Calculated properties

Within r2SCAN+rVV10, Ge$_{2}$Sn$_{3}$ZnO$_{6}$ (space group P4mm) (pressurized to 0.5 GPa) is found to have a hole conductivity effective mass (directional harmonic mean) of 1.259 m_e.